Computed values

[HSE06 (relaxed in HSE06)] F occupying the oxygen site in a-InGaZnO4, oxygen position formerly bound to one gallium (1.83 Å) and two zinc atoms (1.93, 1.96 Å) (remark: a learned potential made the glass; not checked against measurements; one site in one model; the ion has left its site, so it's more like an interstitial near a neutral vacancy): charge-state transition level (1+/1-) under the CBM = -0.72 eV
[transition-state theory with Eckart tunneling on ωB97M-V//ωB97X-D3(BJ)] gas-phase abstraction Ru(C6H6)(chd) + NH2 → Ru(cyclo[CH2CHCHCHCHCH])(C6H6) + NH3, chd: 1,3-cyclohexadiene (remark: not checked against measurements): log10 of the bimolecular rate constant in cm³/(molecule·s) at 100 °C (high-pressure limit) = -15.3, log10 of the bimolecular rate constant in cm³/(molecule·s) at 200 °C (high-pressure limit) = -15.0, log10 of the bimolecular rate constant in cm³/(molecule·s) at 300 °C (high-pressure limit) = -14.8, log10 of the bimolecular rate constant in cm³/(molecule·s) at 400 °C (high-pressure limit) = -14.5
[CCSD(T)//ωB97X-D3(BJ)] the gas-phase dissociative electron attachment e⁻ + RuF(CO) → Ru(CO)⁻ + F (remark: not checked against measurements; spin-contaminated): 0 K thermochemical limit for the reaction = 3.06 eV
[LAK + Boltzmann transport with a constant relaxation time] YRh3 [P63/mmc], r2SCAN structure (remark: the same calculation in r2SCAN missed its lab check on Hall coefficients for a constant mean free path): weak-field ordinary Hall coefficient at 295 K with the magnetic field along the a axis = -1.24 ×10⁻¹⁰ m³/C, low-field ordinary Hall coefficient RH at 295 K for B ∥ c = 2.14 ×10⁻¹⁰ m³/C, direction-averaged ordinary low-field Hall coefficient RH at 295 K (negative for electrons) = -0.117 ×10⁻¹⁰ m³/C
[HSE06 + a hydrogenic model with r²SCAN's band mass] rhombohedral Sb2Te3 [R-3m], P on Te's site, on the 6c site with 3 Sb neighbours at a mean 3.00 Å (remark: an unsure finite-size correction; spin-orbit coupling matters here, and is left out; this method missed its lab check): charge-state transition level (0/1-) referenced to the VBM = 0.00 eV, charge-state transition level (0/1-) under the CBM = 0.43 eV
[r²SCAN+rVV10] slab of hexagonal wurtzite GaN(0001) in contact on both sides with the (0001) surface of short-circuited titanium electrodes, 8 cation planes thick, hcp Ti strained to fit the film, single domain (remark: not checked against measurements; an electrode reconstructed; an interface reacted; carriers spilled into the film in r2SCAN+rVV10, so barriers and fields reflect a pinned band edge, not the interface): out-of-plane internal field E_int in the film (positive if parallel to the polarization) = 7.2 MV/cm
[transition-state theory on optB88-vdW//r²SCAN+rVV10] clean (0001) facet of Ru, reaction Hf(NEtMe)4 → Hf(NEtMe)3* + NEtMe* (Hf(NEtMe)4 = tetrakis(ethylmethylamido)hafnium) at a full inhibitor layer of bis(dimethylamino)dimethylsilane (bound by SiMe2(NMe2)2 → SiC6H17N2* + ½ H2; 1.9 per nm²), less one molecule per cell,, in-plane cell area 1.57 nm², pressure of the gas 10 Pa (remark: not checked against measurements; an unconfirmed saddle; with estimated vibrations): base-10 logarithm of the unimolecular rate constant from the adsorbed state in s⁻¹ at 250 °C = -4.3
[RPBE + harmonic transition-state theory on rescaled r²SCAN geometries and vibrations] an extra O atom in amorphous WSi2, mean over cells, no tunneling (remark: not checked against measurements; the glass itself settled at a site, which makes this unsure; for H in metallic glasses such barriers are mostly above the measured ones; a learned potential made the glass; may be off by several orders of magnitude): log10 diff. coeff. (m²/s) at 25 °C = -44.6, log10 diff. coeff. (m²/s) at 100 °C = -37.0, log10 diff. coeff. (m²/s) at 400 °C = -23.5
[PBEsol + transition-state theory with r²SCAN vibrations] Re2Al [I4/mmm], 0.2 at.% excess Al (remark: the same calculation in r2SCAN missed its lab check on diffusion in compounds; the path's top is no true saddle, so the barrier is a little low; a lower path may exist): Arrhenius activation energy of the c-axis mass-transport diffusion coefficient of complete formula units (not a tracer coefficient) at 300 °C = 5.98 eV, common logarithm of the c-axis net-transport diffusivity (not the tracer value) of whole formula units in cm²/s at 100 °C = -81.2, common logarithm of the c-axis net-transport diffusivity (not the tracer value) of whole formula units in cm²/s at 300 °C = -53.0, common logarithm of the c-axis net-transport diffusivity (not the tracer value) of whole formula units in cm²/s at 400 °C = -45.2
[CCSD(T)//ωB97X-D3(BJ)] gas-phase dissociative ionization e⁻ + Mo(allyl)(CO) → Mo(allyl)⁺ + CO + 2 e⁻ (remark: not checked against measurements; some of this molecule's thresholds have a large triples correction; a ground state's spin is unsure): 0 K thermochemical limit for the reaction = 7.68 eV
[transition-state theory on ωB97M-V//r²SCAN+rVV10] a-Si3N4 with 4.3 NH2/nm² and 4.3 NH/nm², HfCl4 adsorbed on a full inhibitor layer of acetic acid (bound by AcOH + NH2* → C2H3O2* + NH3; 4.3 per nm²), in-plane cell area 1.16 nm², pressure of the gas 10 Pa (remark: not checked against measurements; one patch of a glass that a learned potential made; the slab has a lower form; with estimated vibrations): common logarithm of the fraction of sites occupied by the intact molecule at equilibrium at 250 °C, disregarding reactions = 0.0
[HSE06 on r²SCAN geometries] amorphous In-Ga-Zn oxide (In:Ga:Zn = 1:3:2), O atom (bonded to 2 Ga and 1 Zn; 3.79 Å from the defect) at interstitial H (charge -1; as a hydroxyl; nearest metals Zn at 2.2 Å, Ga at 2.5 Å, Ga at 2.7 Å, In at 2.8 Å and Ga at 3.0 Å) (remark: such values missed their lab check; a learned potential made the glass; it may ionize in a larger cell; metals trap two of the electrons, and in HSE06 such forms are almost never as stable as charge +1; includes a lasting rearrangement of the glass): C_Q (e²qQ/h) of ¹⁷O = 5.07 MHz
[rev-vdW-DF2//r²SCAN+rVV10] unpassivated Cu2O(111) surface, reaction Cu* + BCl3(g) → [1 B in Cu's place, with 2 Cl adsorbed]* + CuCl(g) at a top Cu atom (originally bonded to 1 O), 1.24 nm² surface cell (remark: not checked against measurements; a state may be metastable; its electronic state is in doubt): reaction energy for the conversion step = -1.35 eV
[HSE06] monoclinic HfO2 [P2_1/c, monoclinic], nearest-neighbor N_i–H_i pair, total magnetization (μB): 1 for q = +1, 0 for q = 0, metastable minimum for q = +1 (remark: one charge is never the lowest (negative U); the host also self-traps holes; such barriers missed their lab check, and real ones can be far lower): classical barrier for hole capture at charge state 0 (configuration-coordinate diagram) = 0.00 eV, Eb (Marcus), hole capture, q = 0 = 0.01 eV
[r²SCAN+rVV10] a free-standing (001) film of 6 cation layers cut from monoclinic (P21/c) ZrO2, in-plane lattice relaxed, with areas as cut, bare (remark: not checked against measurements; the film left that phase as it relaxed, and what it became depends on the search; the k-mesh can miss a band edge): average ionization potential of the two surfaces = 8.26 eV, depth of the conduction band minimum below the vacuum level, averaged over both faces = 3.65 eV, calculated energy band gap (counting any surface states) = 4.61 eV
[RPBE//rev-vdW-DF2] CH3O(a) → CH3(a) + O(a) on CoAl(110)-Al/Co: transition-state energy relative to the adsorbed reactant = 1.45 eV
[HSE06-D3(BJ)//r²SCAN+rVV10] HfF4 in amorphous form, reaction Hf* + 4 F* + 4 HI(g) → Hf vacancy + HfI4(g) + 4 HF(g) at a top Hf atom (originally bonded to 6 F), 1.39 nm² surface cell (remark: r2SCAN+rVV10 missed its lab check on which materials etch; one site of one small amorphous model): net reaction energy per atom removed = 3.55 eV
[transition-state theory on r²SCAN+rVV10] methylated a-SiO2 representing SiOCH, with surface densities of 2.8 nm⁻² for Si-CH3 and 1.4 nm⁻² for OH, reaction OH* + APTES → C9H22NO3Si* + H2O (APTES = (3-aminopropyl)triethoxysilane), in-plane cell area 1.45 nm², pressure of the gas 10 Pa (remark: this method missed its lab check on sticking probabilities; one patch of a glass that a learned potential made; the slab may have a lower form; with estimated vibrations): lg(A/s⁻¹) for the forward reaction of the adsorbed reactant, T = 250 °C = 11.1, base-10 logarithm of the unimolecular rate constant from the adsorbed state in s⁻¹ at 250 °C = -4.1
[RPA@PBEsol//r²SCAN+rVV10] HF/In0.5Ga0.5As(110), clean surface, 0.69 intact molecules per nm² (remark: not checked against measurements; the alloy is an ordered stand-in): adsorption energy, negative when adsorption is favourable = -0.40 eV
[r²SCAN ΔSCF on r²SCAN+rVV10 geometries] uncovered (111) face of iridium, F atom (in F5Mo; bonded to Mo; one of 3 alike) of the adsorbed product of the step MoF6 → MoF5* + F*, coverage = 0.98/nm2 (remark: not checked against measurements; the product may have lower forms): F 1s core-level shift (CLS) from F bound to Mo in gas-phase MoF6 after conversion to the vacuum scale by adding the adsorbate-free surface's work function = -3.95 eV, F 1s initial-state shift vs. Mo-bound F in MoF6(g), adsorbate-free surface work function added = -1.29 eV, screening term in ΔEB(F 1s) relative to Mo-bound F in MoF6(g), with the adsorbate-free work function φ added to the Fermi-referenced EB = -2.66 eV
[HSE06] wurtzite Al0.75Sc0.25N with Ga on 25% of the cation sites, stress-free, one quasi-random Al24Sc12Ga12N48 cell (remark: this method missed its lab check): calculated energy band gap (counting any defect levels) = 4.61 eV
[harmonic transition-state theory on rev-vdW-DF2] decomposition of surface-bound SiC into carbon and Si adatoms on Mo(321) (remark: this method missed its lab check on barriers): log₁₀ of the forward rate constant kf (s⁻¹) at 200 °C = 6.0, log₁₀ of the forward rate constant kf (s⁻¹) at 300 °C = 7.2, log₁₀ of the forward rate constant kf (s⁻¹) at 400 °C = 8.0, log₁₀(k_−1/s⁻¹), reverse step, per site with θ = 1 for each reacting adsorbate, T = 300 °C = 7.3
[rev-vdW-DF2] splitting of AlH(CH3)I* into AlHI* and CH3* on the Al3Ta(110) surface with aluminum as the outermost layer (remark: this method missed its lab check; the saddle has no imaginary mode on a rigid slab): transition-state energy relative to the adsorbed reactant = 0.86 eV, transition-state level on the energy profile, with the gas-phase reactant as zero = -1.28 eV
[r²SCAN-D4//ωB97X-D3(BJ)] O⁺ fragment ion production via e⁻ + ReO2Br → ReOBr + O⁺ + 2e⁻ in the gas phase (remark: not checked against measurements): 0 K thermochemical limit for the reaction = 20.72 eV
[PBEsol at r²SCAN's lattice] wurtzite GaN, Li_Ga, 0 charge state, slightly distorted from C3v to Cs: interatomic distance d_Li–N from the defect Li, averaged over 2 adjacent N atoms = 1.995 Å
[PBEsol on r²SCAN geometries] Ir on Zr's site in amorphous Zr41Si11N48, mean over sites (remark: not checked against measurements; a learned potential made the glass): E_f of the substitutional defect relative to bulk Ir and bulk Zr = 4.13 eV
[LAK ΔSCF on r²SCAN geometries] amorphous oxide with a metal composition of In:Ga:Zn = 2:1:1, O atom (neighbours Ga at 1.87 Å (which has 4 O), Ga at 1.99 Å (4 O), Zn at 2.06 Å (4 O), Zn at 2.12 Å (4 O); 2.55 Å from the defect) at an O vacancy holding one H (charge +1; as H on metal; the missing O was bonded to 2 In, 1 Ga and 1 Zn; nearest metals In at 2.1 Å, Zn at 2.2 Å, In at 2.2 Å, Ga at 2.5 Å and Zn at 3.0 Å) (remark: not checked against measurements; a learned potential made the glass; without the cell's charged background, about 0.2 eV higher per unit of positive charge): ΔEB(O 1s) with respect to the pristine-film O average = 0.84 eV
[ωB97X-D3(BJ)] gaseous BBr3(SMe2), name: tribromo(dimethyl sulfide)boron: center–ligand internuclear distance R(B–Br) = 1.982 Å, B–S distance = 1.957 Å, angle Br-B-Br = 113 degrees, Br-B-S bond angle (min.) = 103 degrees, maximum Br–B–S valence angle = 110 degrees
[r²SCAN + a Boltzmann size-effect model] CuS2 [Pnnm], (101) top surface, current in that plane and perpendicular to [010], single crystal with fully diffuse surfaces (remark: not checked against measurements; its bulk resistivity comes from a calculation that missed its lab check): line resistivity at 295 K (5 nm CD, aspect ratio 1) = 36.7 μΩ-cm, line resistivity at 295 K (10 nm CD, aspect ratio 1) = 27.9 μΩ-cm, line resistivity at 295 K (20 nm CD, aspect ratio 1) = 23.6 μΩ-cm
[r²SCAN+rVV10 on rescaled r²SCAN geometries] Ag [Fm-3m], F trapped at a vacancy, F next to 12 Ag (remark: not checked against measurements; it has a very soft mode at the vacancy, so its vibrations are rough): energy released when the vacancy captures an interstitial F atom (positive if exothermic, with r²SCAN zero-point correction) = 1.45 eV
[r2SCAN] SrTiO3 [Pm-3m, cubic], cubic perovskite structure, relaxed shear deformation along [1-10] on (110) (remark: in r2SCAN the structure is unstable, or nearly so, even before it's strained): Ti-O bond length (most elongated bond of this type) under a shear strain of 38.5% = 2.502 Å
[ωB97M-V/SMD//B3LYP-D4] splitting of the SiH-Si bond by HF2⁻ at a (111)-type corner atom of a water-solvated ten-atom silicon cage with dangling bonds saturated by hydrogen, 1 M etchant, 3 more waters treated explicitly, associative channel (remark: this method missed its lab check; the change with temperature is unreliable; a lower path may exist): largest free energy barrier at 80 °C measured from the reactants or any preceding minimum = 121.5 kJ mol⁻¹, log10 of the Eyring rate constant per bond (s⁻¹) at 80 °C and 1 M etchant = -5.1